Computed values

Q: What does ωB97M-V/C-PCM//B3LYP-D4 give for Si-C cleavage by HF(aq) in Si(OH)<sub>2</sub>F-CH<sub>2</sub>SiH<sub>3</sub> (cluster model for SiC or SiCO) (direct reaction in 1 M etchant without forming an adduct, 3 extra explicit solvent waters) (remark: this method missed its lab check)?
A: The free energy of the pre-reaction complex with respect to the isolated reactants at 25 °C is 22.3 kJ/mol, the Gibbs energy of the transition state relative to the separated reactants (Si-F forms, Si-C breaks and 3 H transfers, 25 °C) is 162.7 kJ/mol and the G<sub>rel</sub> of the product complex (25 °C, reference: infinitely separated reactants) is -71.6 kJ/mol.

Task: estimate the r2SCAN-D4/SMD//B3LYP-D4 result for the aqueous cleavage of the Si-N bond of SiF3-N(SiH3)2 (a cluster model of silicon nitride) by water (helped by NH4⁺) (microsolvated by 3 extra waters, 1 mol/L etchant, associative route) (remark: this method missed its lab check).
Answer: free energy of the pre-reaction complex with respect to the isolated reactants at 25 °C 29.0 kJ/mol, activation free energy from the separated reactants to the first transition state (Si–O bond formation) at 25 °C 38.5 kJ/mol, G(first intermediate, adduct) − G(separated reactants) at 25 °C 11.8 kJ/mol, ΔG(IM2) relative to isolated reactants (adduct, T = 25 °C) 9.2 kJ/mol, TS3 free energy referenced to the free reactants (H transfer, 25 °C) 29.0 kJ/mol and free energy of adduct intermediate IM3 with respect to the isolated reactants at 25 °C 12.3 kJ/mol

Task: estimate the LC-ωPBE-D3(BJ)/SMD//B3LYP-D4 result for the aqueous cleavage of the Si-O bond of Si(OSi(OH)3)2(OH)-OSi(OH)3 (a cluster model of SiO2) by HF with H3O⁺ (3 further explicit waters, etchant at 1 mol/L, its parts already together, associative path) (remark: this method missed its lab check).
Answer: free energy of the pre-reaction complex with respect to the isolated reactants at 25 °C 25.9 kJ/mol, first transition-state free energy with respect to infinitely separated reactants (silicon–fluorine bond formation and hydrogen transfer, 25 °C) 68.7 kJ/mol, Gibbs free energy of the intermediate (adduct) relative to the separated reactants at 25 °C 54.5 kJ/mol, free energy of the second transition state (Si–O bond breaking and hydrogen transfer) with respect to the isolated reactants at 25 °C 59.7 kJ/mol and G<sub>rel</sub> of the product complex (25 °C, reference: infinitely separated reactants) 23.8 kJ/mol

Task: estimate the r2SCAN-D4/SMD//B3LYP-D4 result for the aqueous hydrolysis of the silicon model compound Si(OH)<sub>3</sub>-SiH<sub>3</sub> at the Si-Si bond (neat H₂O, associative path, 3 added explicit H₂O) (remark: this method missed its lab check).
Answer: free energy of the pre-reaction complex with respect to the isolated reactants at 25 °C 8.9 kJ/mol, activation free energy from the separated reactants to the first transition state (Si–O bond formation) at 25 °C 54.7 kJ/mol, G(first intermediate, adduct) − G(separated reactants) at 25 °C 44.9 kJ/mol, free energy of the second transition state (Si–Si bond breaking with hydrogen transfer) with respect to the isolated reactants at 25 °C 89.8 kJ/mol, second-intermediate free energy referenced to the free reactants (bond broken, entering group bonded to the centre, 25 °C) 57.8 kJ/mol and Gibbs free energy of TS3 (3 H transfers) relative to the separated reactants at 25 °C 55.2 kJ/mol

Task: estimate the DLPNO-CCSD(T)/CBS//B3LYP-D4 plus ωB97M-V/SMD solvation result for the aqueous cleavage of the Si-N bond of Si(NHSiH3)(NH2)2-NH2 (a cluster model of silicon nitride) by HF (3 further explicit waters, etchant at 1 mol/L, associative path) (remark: this method missed its lab check).
Answer: free energy of the pre-reaction complex with respect to the isolated reactants at 25 °C 6.5 kJ/mol, activation free energy from the separated reactants to the first transition state (Si–F bond formation) at 25 °C 14.4 kJ/mol, Gibbs free energy of the intermediate (adduct) relative to the separated reactants at 25 °C -44.8 kJ/mol, ΔG‡(TS2) with respect to the separated reactants for Si–N bond scission at 25 °C -28.6 kJ/mol and G<sub>rel</sub> of the product complex (25 °C, reference: infinitely separated reactants) -94.4 kJ/mol

Task: estimate the ωB97M-V/SMD//B3LYP-D4 result for HF-mediated Ge–O bond breaking with H<sub>3</sub>O⁺ participation in the oxidized-SiGe model compound Ge(OH)<sub>3</sub>-OSi(OH)<sub>3</sub> in water (extra explicit H2O: 3, etchant: 1 mol/L, preassociated, mechanism: associative) (remark: this method missed its lab check).
Answer: free energy of the pre-reaction complex with respect to the isolated reactants at 25 °C 24.5 kJ/mol, first transition-state free energy with respect to infinitely separated reactants (germanium–fluorine bond formation and hydrogen transfer, 25 °C) 30.8 kJ/mol, G(first intermediate, adduct) − G(separated reactants) at 25 °C 17.5 kJ/mol, free energy of the hydrogen-transfer transition state TS2 with respect to the isolated reactants at 25 °C 20.4 kJ/mol, ΔG(IM2) relative to isolated reactants (adduct, T = 25 °C) 15.3 kJ/mol and ΔG(separated reactants → Ge-O cleavage TS3) at 25 °C 21.6 kJ/mol

Task: estimate the PBE0-D3(BJ)/SMD//B3LYP-D4 result for the aqueous cleavage of the Si-C bond of Si(CH2SiH3)F2-CH2SiH3 (a cluster model of SiC or SiCO) by acid hydrolysis with H3O⁺ (3 further explicit waters, etchant at 1 mol/L, direct path with no adduct) (remark: this method missed its lab check; probably too high, as the hydronium must stay beside the bond).
Answer: free energy of the pre-reaction complex with respect to the isolated reactants at 25 °C 33.2 kJ/mol, ΔG(TS1) vs. separated reactants (H transfer, 25 °C) 184.3 kJ/mol, relative Gibbs energy of the intermediate (bond unbroken, 25 °C, separated reactants = 0) 185.4 kJ/mol, Gibbs energy of the second transition state relative to the separated reactants (Si-O forms, Si-C breaks and H transfer, 25 °C) 198.7 kJ/mol and G<sub>rel</sub> of the product complex (25 °C, reference: infinitely separated reactants) -33.1 kJ/mol

Q: What does ωB97M-V/SMD//B3LYP-D4 give for the aqueous oxidation of the Si-H bond of Si(SiH3)(CH3)(OH)-H (a cluster model of silicon with carbon) by HO2⁻ (3 further explicit waters, etchant at 1 mol/L, multistep oxidation) (remark: this method missed its lab check)?
A: The free energy of the pre-reaction complex with respect to the isolated reactants at 25 °C is -4.9 kJ/mol, the Gibbs free energy of the intermediate (adduct) relative to the separated reactants at 25 °C is 12.4 kJ/mol, the Gibbs free energy of TS2 (H–O formation, Si–H and O–O cleavage, H transfer) relative to the separated reactants at 25 °C is 60.8 kJ/mol and the G<sub>rel</sub> of the product complex (25 °C, reference: infinitely separated reactants) is -440.0 kJ/mol.

Task: estimate the ωB97M-V/C-PCM//B3LYP-D4 result for the aqueous cleavage of the Si-Si bond of Si(SiH3)2(OH)-SiH3 (a cluster model of silicon) by water (2 further explicit waters, in pure water, direct path with no adduct) (remark: this method missed its lab check).
Answer: free energy of the pre-reaction complex with respect to the isolated reactants at 25 °C 14.7 kJ/mol, Gibbs free energy of the transition state (Si–O formation, Si–Si cleavage and 4 H transfers) relative to the separated reactants at 25 °C 129.0 kJ/mol and G<sub>rel</sub> of the product complex (25 °C, reference: infinitely separated reactants) -75.4 kJ/mol

Q: What does LC-ωPBE-D3(BJ)/SMD//B3LYP-D4 give for aqueous Si-O scission with HCl as the etching species (Si(OH)<sub>3</sub>-OSi(OH)<sub>3</sub> cluster for SiO<sub>2</sub>) (extra explicit H2O: 3, etchant: 1 mol/L, preassociated, mechanism: associative) (remark: this method missed its lab check)?
A: The free energy of the pre-reaction complex with respect to the isolated reactants at 25 °C is -1.0 kJ/mol, the free energy of activation from the separated reactants to the first transition state at 25 °C (Si–Cl bond formation with 2 hydrogen transfers) is 69.1 kJ/mol, the Gibbs free energy of the intermediate (adduct) relative to the separated reactants at 25 °C is 69.2 kJ/mol, the ΔG‡(TS2) with respect to the separated reactants for Si–O bond scission at 25 °C is 81.6 kJ/mol and the G<sub>rel</sub> of the product complex (25 °C, reference: infinitely separated reactants) is 51.4 kJ/mol.

Q: What does LC-ωPBE-D3(BJ)/SMD//B3LYP-D4 give for the aqueous cleavage of the Sn-O bond of Sn(OH)3-OZn(OH)(H2O)2 (a cluster model of an oxide of In, Ga, Zn or Sn, such as IGZO or ITO) by HF (3 further explicit waters, etchant at 1 mol/L, a path on which the metal first binds the new group) (remark: this method missed its lab check; includes the metal's uptake of water; the metal may hold too few waters; forms with a further bridge, which can be much lower, were left out)?
A: The free energy of the pre-reaction complex with respect to the isolated reactants at 25 °C is -109.5 kJ/mol, the activation free energy from the separated reactants to the first transition state (Sn–F bond formation) at 25 °C is -64.5 kJ/mol, the G<sub>rel</sub> of the 1st intermediate (intact bond, new metal-bound group other than H2O, T = 25 °C, referenced to separated reactants) is -131.6 kJ/mol, the ΔG(TS2, 2 H transfers) vs. separated reactants at 25 °C is -77.1 kJ/mol, the ΔG(separated reactants → Int2) at 25 °C, with the bond still intact and a new ligand other than water on the metal is -79.3 kJ/mol and the ΔG(separated reactants → Sn-O cleavage TS3) at 25 °C is -75.1 kJ/mol.

Task: estimate the LC-ωPBE-D3(BJ)/SMD//B3LYP-D4 result for the aqueous cleavage of the Ga-O bond of Ga(OH)2(H2O)-OSi(OH)3 (a cluster model of a silicate of Ga) by acid hydrolysis with H3O⁺ (3 further explicit waters, etchant at 1 mol/L, hydrolysis) (remark: this method missed its lab check; includes the metal's uptake of water; the metal may hold too few waters; forms with a further bridge, which can be much lower, were left out).
Answer: free energy of the pre-reaction complex with respect to the isolated reactants at 25 °C -6.1 kJ/mol, Gibbs free energy of activation for Ga–O bond cleavage at 25 °C relative to the separated reactants 27.2 kJ/mol and G<sub>rel</sub> of the product complex (25 °C, reference: infinitely separated reactants) 13.3 kJ/mol

Q: What does ωB97M-V/C-PCM//B3LYP-D4 give for silicon nitride Si-N hydrolysis (aqueous, H<sub>2</sub>PO<sub>4</sub>⁻-assisted, cluster model Si(NH<sub>2</sub>)<sub>3</sub>-NH<sub>2</sub>) (microsolvated by 3 extra waters, 1 mol/L etchant, associative route) (remark: this method missed its lab check)?
A: The free energy of the pre-reaction complex with respect to the isolated reactants at 25 °C is 27.7 kJ/mol, the activation free energy from the separated reactants to the first transition state (Si–O bond formation) at 25 °C is 39.8 kJ/mol, the G(first intermediate, adduct) − G(separated reactants) at 25 °C is -5.9 kJ/mol, the ΔG(TS2, 2 H transfers) vs. separated reactants at 25 °C is 11.2 kJ/mol, the ΔG(IM2) relative to isolated reactants (adduct, T = 25 °C) is -28.8 kJ/mol and the G(TS3, Si-O forming) − G(separated reactants) at 25 °C is 37.4 kJ/mol.

Q: What does PBE0-D3(BJ)/SMD//B3LYP-D4 give for the aqueous cleavage of the Sn-O bond of Sn(OH)3-OIn(OH)2(H2O) (a cluster model of an oxide of In, Ga, Zn or Sn, such as IGZO or ITO) by HF (3 additional explicit water molecules, 1 M etchant, pathway in which the metal first binds the incoming group) (remark: this method missed its lab check; includes the metal's uptake of water; the metal may hold too few waters; forms with a further bridge, which can be much lower, were left out)?
A: The free energy of the pre-reaction complex with respect to the isolated reactants at 25 °C is -74.2 kJ/mol, the activation free energy from the separated reactants to the first transition state (Sn–F bond formation) at 25 °C is -53.7 kJ/mol, the ΔG(INT) relative to isolated reactants (bond unbroken, new metal-bound group other than H₂O, T = 25 °C) is -109.0 kJ/mol, the ΔG‡(TS2) with respect to the separated reactants for Sn–O bond scission at 25 °C is -60.2 kJ/mol and the G<sub>rel</sub> of the product complex (25 °C, reference: infinitely separated reactants) is -67.8 kJ/mol.

Q: What does LC-ωPBE-D3(BJ)/SMD//B3LYP-D4 give for Si–H bond scission by HF<sub>2</sub>⁻(aq) in the SiGe model cluster Si(GeH<sub>3</sub>)<sub>2</sub>(OH)–H (microsolvated by 3 extra waters, 1 mol/L etchant, associative route) (remark: this method missed its lab check)?
A: The free energy of the pre-reaction complex with respect to the isolated reactants at 25 °C is 20.9 kJ/mol, the activation free energy from the separated reactants to the first transition state (Si–F bond formation) at 25 °C is 58.6 kJ/mol, the Gibbs free energy of the intermediate (adduct) relative to the separated reactants at 25 °C is 39.3 kJ/mol, the relative Gibbs free energy of transition state 2 at 25 °C (Si–H bond cleavage plus 2 H transfers, separated reactants = 0) is 78.8 kJ/mol and the G<sub>rel</sub> of the product complex (25 °C, reference: infinitely separated reactants) is -58.5 kJ/mol.

Task: estimate the ωB97M-V/C-PCM//B3LYP-D4 result for the aqueous cleavage of the In-N bond of In(OH)F(H2O)-NHIn(OH)2(H2O) (a cluster model of InN) by F⁻ (3 further explicit waters, etchant at 1 mol/L, a path on which the metal first binds the new group) (remark: this method missed its lab check; includes the metal's uptake of water; the metal may hold too few waters; forms with a further bridge, which can be much lower, were left out).
Answer: free energy of the pre-reaction complex with respect to the isolated reactants at 25 °C -28.5 kJ/mol, activation free energy from the separated reactants to the first transition state (In–F bond formation) at 25 °C -10.3 kJ/mol, ΔG(INT) relative to isolated reactants (bond unbroken, new metal-bound group other than H₂O, T = 25 °C) -65.3 kJ/mol, ΔG‡(TS2) with respect to the separated reactants for In–N bond scission at 25 °C 4.6 kJ/mol and G<sub>rel</sub> of the product complex (25 °C, reference: infinitely separated reactants) -49.6 kJ/mol

Task: estimate the LC-ωPBE-D3(BJ)/SMD//B3LYP-D4 result for the aqueous oxidation of the Si-H bond of Si(OSiH3)2(SiH3)-H (a cluster model of silicon's native oxide) by peracetic acid (3 further explicit waters, etchant at 1 mol/L, multistep oxidation) (remark: this method missed its lab check).
Answer: free energy of the pre-reaction complex with respect to the isolated reactants at 25 °C 27.3 kJ/mol, free energy of activation from the separated reactants to the first transition state at 25 °C (Si–O bond formation with 2 hydrogen transfers) 66.1 kJ/mol, Gibbs free energy of the intermediate (adduct) relative to the separated reactants at 25 °C 63.2 kJ/mol, Gibbs free energy of TS2 (H–O formation, Si–H and O–O cleavage, H transfer) relative to the separated reactants at 25 °C 114.5 kJ/mol and G<sub>rel</sub> of the product complex (25 °C, reference: infinitely separated reactants) -438.9 kJ/mol

Q: What does ωB97M-V/SMD//B3LYP-D4 give for the aqueous cleavage of the Si-O bond of Si(OH)3-OAs(OH)2 (a cluster model of arsenic-doped oxide) by HF with H3O⁺ (extra explicit H2O: 3, etchant: 1 mol/L, preassociated, mechanism: associative) (remark: this method missed its lab check)?
A: The free energy of the pre-reaction complex with respect to the isolated reactants at 25 °C is 15.4 kJ/mol, the first transition-state free energy with respect to infinitely separated reactants (silicon–fluorine bond formation and hydrogen transfer, 25 °C) is 50.6 kJ/mol, the G(first intermediate, adduct) − G(separated reactants) at 25 °C is 13.3 kJ/mol, the ΔG(TS2, 2 H transfers) vs. separated reactants at 25 °C is 42.2 kJ/mol, the ΔG(IM2) relative to isolated reactants (adduct, T = 25 °C) is 38.2 kJ/mol and the free energy of adduct intermediate IM3 with respect to the isolated reactants at 25 °C is 21.0 kJ/mol.

Q: What does LC-ωPBE-D3(BJ)/SMD//B3LYP-D4 give for the aqueous cleavage of the Si-O bond of Si(CH3)2(OH)-OSi(OH)3 (a cluster model of a low-k organosilicate) by OH⁻ (3 further explicit waters, etchant at 1 mol/L, associative path) (remark: this method missed its lab check)?
A: The free energy of the pre-reaction complex with respect to the isolated reactants at 25 °C is -19.0 kJ/mol, the activation free energy from the separated reactants to the first transition state (Si–O bond formation) at 25 °C is 57.7 kJ/mol, the Gibbs free energy of the intermediate (adduct) relative to the separated reactants at 25 °C is 49.1 kJ/mol, the ΔG‡(TS2) with respect to the separated reactants for Si–O bond scission at 25 °C is 64.0 kJ/mol and the G<sub>rel</sub> of the product complex (25 °C, reference: infinitely separated reactants) is 1.8 kJ/mol.

Task: estimate the r2SCAN-D4/SMD//B3LYP-D4 result for the aqueous cleavage of the Si-O bond of SiF2-O in the ring SiF2O(SiH2O)2 (a cluster model of strained SiO2) by H3PO4 (3 further explicit waters, etchant at 1 mol/L, associative path) (remark: this method missed its lab check).
Answer: free energy of the pre-reaction complex with respect to the isolated reactants at 25 °C 23.8 kJ/mol, G(first intermediate, adduct) − G(separated reactants) at 25 °C 31.1 kJ/mol, free energy of the hydrogen-transfer transition state TS2 with respect to the isolated reactants at 25 °C 34.8 kJ/mol, ΔG(IM2) relative to isolated reactants (adduct, T = 25 °C) 38.7 kJ/mol, ΔG(separated reactants → Si-O cleavage TS3) at 25 °C 42.3 kJ/mol and G<sub>rel</sub> of the product complex (25 °C, reference: infinitely separated reactants) 3.1 kJ/mol